KNi2F7 (Cmmm) by PBE+U -> maximum local spin moment 2.250 μ_B